1. rutile (titanium dioxide), Coᵢ: r2SCAN (remark: a lower state may be missing) Co local moment for q = +1 (PAW sphere) 2.01 μ_B